DFT results

* antipolar orthorhombic (Pbca) Hf₀.₅Zr₀.₅O₂ doped with 6.25 cat.% Si, coherent with the (001) plane of the polar phase at 0% biaxial strain, in its own most stable orientation, one SQS supercell (Hf₁₅Zr₁₅Si₂O₆₄): r2SCAN+rVV10 unit-cell volume per cation site 33.54 Å3, average in-plane normal stress, (σ_1 + σ_2)/2, tension positive 3.4 GPa
* La-doped wurtzite AlN with La on 16.7% of cation sites, (0001) thin film under -2% biaxial strain, one quasirandom Al₄₀La₈N₄₈ supercell: r2SCAN+rVV10 unit-cell volume per cation site 23.05 Å3, c/a lattice parameter ratio 1.655, average internal structural parameter u 0.3766, average in-plane normal stress, (σ_1 + σ_2)/2, tension positive -7.4 GPa
* polar orthorhombic (Pca21) Hf0.5Zr0.5O2 with Y on 6.25% of the cation sites, compensating vacancies on 1.56% of the O sites and uncompensated vacancies on 1.56% of the O sites, stress-free, one quasi-random Hf15Zr15Y2O62 cell, lowest unconstrained path found for polarization reversal in 32 formula units: r2SCAN+rVV10 V_TS per cation 33.77 Å3, computed band-gap energy (at the transition state) 1.57 eV
* Be-doped wurtzite Al₀.₆₇Sc₀.₃₃N with 6.25% cation substitution and compensating N vacancies on 2.08% of N sites, zero stress, one Al₂₉Sc₁₆Be₃N₄₇ SQS supercell, best unconstrained minimum-energy path found for switching 48 f.u.: r2SCAN+rVV10 V_TS per cation 22.98 Å3, c/a ratio in the transition-state geometry 1.511, computed band-gap energy (at the transition state) 2.34 eV
* polar orthorhombic (Pca21) ZrO2 with Ti on 6.25% of the cation sites, (001) film at -3% biaxial strain, one quasi-random Zr30Ti2O64 cell, uniform polarization reversal with the polar and spacer layers swapping roles: r2SCAN+rVV10 V_TS per cation 32.26 Å3, computed band-gap energy (at the transition state) 3.48 eV
* Pca2₁ ZrO₂ with Gd on 3.12% and Ta on 3.12% of the cation sites, zero stress, one Zr₃₀GdTaO₆₄ SQS supercell, best unconstrained minimum-energy path found for switching 32 f.u.: r2SCAN+rVV10 (remark: 4f levels left out) V_TS per cation 34.04 Å3, computed band-gap energy (at the transition state) 4.40 eV
* Si:HfO₂ in the non-polar Pbcn phase, 6.25% Si on cation sites, coherent with the (001) plane of the polar phase at 0% biaxial strain, in its own most stable orientation, one SQS supercell (Hf₃₀Si₂O₆₄): r2SCAN+rVV10 unit-cell volume per cation site 36.22 Å3, average in-plane normal stress, (σ_1 + σ_2)/2, tension positive 9.2 GPa
* Y-doped wurtzite Al₀.₆₇Sc₀.₃₃N with Y on 8.33% of cation sites, Al₂₈Sc₁₆Y₄N₄₈ SQS (one configuration), (0001) film strained biaxially by -2%, homogeneous +P to -P or reverse switching through the layered hexagonal structure: r2SCAN+rVV10 V_TS per cation 20.96 Å3, c/a ratio in the transition-state geometry 1.397, computed band-gap energy (at the transition state) 1.40 eV
* polar o-ZrO₂ co-doped with cation-site Y (3.12%) and anion-site F (1.56%), zero external stress, random alloy modelled by one Zr₃₁YO₆₃F SQS: r2SCAN+rVV10 unit-cell volume per cation site 34.09 Å3, mean anion polar displacement (fluorite reference) 0.287 angstrom
* Zr-doped polar orthorhombic (Pca2_1) HfO₂ with Zr on 75% of cation sites, the dopants filling adjacent cation planes normal to the polar phase's c axis in turn, zero stress, Zr₂₄Hf₈O₆₄ supercell, homogeneous polarization switching via the tetragonal phase: r2SCAN+rVV10 V_TS per cation 33.75 Å3, computed band-gap energy (at the transition state) 4.75 eV
* wurtzite Al0.75Sc0.25N with Mg on 8.33% of the cation sites and Hf on 8.33% of the cation sites, stress-free, one quasi-random Al28Sc12Hf4Mg4N48 cell: r2SCAN+rVV10 unit-cell volume per cation site 23.50 Å3, c/a lattice parameter ratio 1.514, average internal structural parameter u 0.3982
* polar orthorhombic (Pca21) Hf0.5Zr0.5O2 with Fe on 12.5% of the cation sites and compensating vacancies on 3.12% of the O sites, stress-free, one quasi-random Hf14Zr14Fe4O62 cell, uniform polarization reversal with the polar and spacer layers swapping roles: r2SCAN+rVV10 (remark: an electronic state is unsure) V_TS per cation 33.25 Å3, computed band-gap energy (at the transition state) 1.99 eV
* Li/Ga co-substituted ZnO in the layered hexagonal phase, kept flat, with cation-site fractions of 4.17% and 4.17%, respectively, zero external stress, random alloy modelled by one Zn₄₄Li₂Ga₂O₄₈ SQS: r2SCAN+rVV10 unit-cell volume per cation site 22.25 Å3, c/a lattice parameter ratio 1.301
* tetragonal (P42/nmc) ZrO2 with Y on 3.12% of the cation sites, Ga on 3.12% of the cation sites and compensating vacancies on 1.56% of the O sites, stress-free, one quasi-random Zr30YGaO63 cell: r2SCAN+rVV10 unit-cell volume per cation site 33.55 Å3
* Al-doped tetragonal (P42/nmc) ZrO₂ with Al on 6.25% of cation sites and compensating vacancies on 1.56% of O sites, zero external stress, random alloy modelled by one Zr₃₀Al₂O₆₃ SQS: r2SCAN+rVV10 unit-cell volume per cation site 33.29 Å3
* rock salt AlN with Mg on 25% of the cation sites and Si on 25% of the cation sites, stress-free, one quasi-random Al24Mg12Si12N48 cell: r2SCAN+rVV10 unit-cell volume per cation site 16.68 Å3
* layered hexagonal (held flat) ZnO with Cd on 33.3% of the cation sites, stress-free, one quasi-random Zn32Cd16O48 cell: r2SCAN+rVV10 unit-cell volume per cation site 24.94 Å3, c/a lattice parameter ratio 1.292
* Mg-doped wurtzite ZnO with Mg on 16.7% of cation sites, Zn₄₀Mg₈O₄₈ SQS (one configuration), (0001) film strained biaxially by +3%, homogeneous +P to -P or reverse switching through the layered hexagonal structure: r2SCAN+rVV10 V_TS per cation 21.86 Å3, c/a ratio in the transition-state geometry 1.369, computed band-gap energy (at the transition state) 1.93 eV
* wurtzite ZnO, (0001) film at +1% biaxial strain, lowest unconstrained path found for polarization reversal in 48 formula units: r2SCAN+rVV10 V_TS per cation 23.89 Å3, c/a ratio in the transition-state geometry 1.596, computed band-gap energy (at the transition state) 1.23 eV
* Pca2₁ ZrO₂ with 6.25% Sc on cation sites, compensated by vacancies on 1.56% of O sites, biaxially strained (-1%) (111) film, single Zr₃₀Sc₂O₆₃ SQS, coherent polarization reversal, O-crossing path through Pbcm (cation planes traversed): r2SCAN+rVV10 V_TS per cation 32.99 Å3, computed band-gap energy (at the transition state) 3.65 eV
* tetragonal (P42/nmc) ZrO2 with Ge on 6.25% of the cation sites, clamped to the polar phase's (111) plane at 0% biaxial strain, in its own lowest orientation, one quasi-random Zr30Ge2O64 cell: r2SCAN+rVV10 unit-cell volume per cation site 33.55 Å3, average in-plane normal stress, (σ_1 + σ_2)/2, tension positive 0.4 GPa
* tetragonal (P42/nmc) ZrO2 with Sc on 3.12% of the cation sites and V on 3.12% of the cation sites, stress-free, one quasi-random Zr30ScVO64 cell: r2SCAN+rVV10 unit-cell volume per cation site 33.49 Å3
* wurtzite-structure GaN containing 16.7 at.% zinc and 16.7 at.% zirconium relative to total cations, zero external stress, random alloy modelled by one Ga₃₂Zn₈Zr₈N₄₈ SQS: r2SCAN+rVV10 unit-cell volume per cation site 24.09 Å3, c/a lattice parameter ratio 1.596, average internal structural parameter u 0.3826
* wurtzite-structure AlN containing 12.5 at.% lithium and 12.5 at.% vanadium relative to total cations, zero external stress, random alloy modelled by one Al₃₆Li₆V₆N₄₈ SQS: r2SCAN+rVV10 unit-cell volume per cation site 21.13 Å3, c/a lattice parameter ratio 1.575, average internal structural parameter u 0.3911
* Hf₀.₅Zr₀.₅O₂ (polar orthorhombic, Pca2_1) co-doped with Y on 6.25% and Gd on 6.25% of cation sites, with charge-compensating vacancies on 3.12% of the O sublattice, zero stress, one Hf₁₄Zr₁₄Y₂Gd₂O₆₂ SQS supercell, best unconstrained minimum-energy path found for switching 32 f.u.: r2SCAN+rVV10 (remark: 4f levels left out) V_TS per cation 34.12 Å3, computed band-gap energy (at the transition state) 3.78 eV
* wurtzite GaN with Zn on 6.25% of the cation sites and Mo on 2.08% of the cation sites, stress-free, one quasi-random Ga44Zn3MoN48 cell: r2SCAN+rVV10 unit-cell volume per cation site 22.82 Å3, c/a lattice parameter ratio 1.626, average internal structural parameter u 0.3776
* wurtzite GaN with In on 33.3% of the cation sites, (0001) film at +1% biaxial strain, one quasi-random Ga32In16N48 cell, uniform polarization reversal through the layered hexagonal structure: r2SCAN+rVV10 V_TS per cation 24.65 Å3, c/a ratio in the transition-state geometry 1.544, computed band-gap energy (at the transition state) 1.50 eV
* wurtzite AlN with B on 20.8% of the cation sites, stress-free, one quasi-random Al38B10N48 cell: r2SCAN+rVV10 unit-cell volume per cation site 18.70 Å3, c/a lattice parameter ratio 1.606, average internal structural parameter u 0.3809
* antipolar Pbca-HfO₂ with 3.12% of the host cations replaced by barium and 1.56% of the oxygen sites left vacant to compensate, coherent with the (111) plane of the polar phase at 0% biaxial strain, in its own most stable orientation, one SQS supercell (Hf₃₁BaO₆₃): r2SCAN+rVV10 unit-cell volume per cation site 33.40 Å3, average in-plane normal stress, (σ_1 + σ_2)/2, tension positive 1.2 GPa
* Hf₀.₅Zr₀.₅O₂ (polar orthorhombic, Pca2_1) co-doped with Y on 3.12% and Gd on 3.12% of cation sites, with charge-compensating vacancies on 1.56% of the O sublattice, fully relaxed, one Hf₁₅Zr₁₅YGdO₆₃ SQS, uniform shift-across (SA) switching path through Pbcm, O passing through the cation planes: r2SCAN+rVV10 (remark: 4f levels left out) V_TS per cation 33.16 Å3, computed band-gap energy (at the transition state) 3.84 eV
* zinc-blende-type GaN alloyed with Dy at a cation fraction of 16.7%, zero external stress, random alloy modelled by one Ga₄₀Dy₈N₄₈ SQS: r2SCAN+rVV10 unit-cell volume per cation site 24.55 Å3
* wurtzite AlN with Lu on 41.7% of the cation sites, stress-free, one quasi-random Al28Lu20N48 cell, uniform polarization reversal through the layered hexagonal structure: r2SCAN+rVV10 V_TS per cation 24.40 Å3, c/a ratio in the transition-state geometry 1.265, computed band-gap energy (at the transition state) 1.74 eV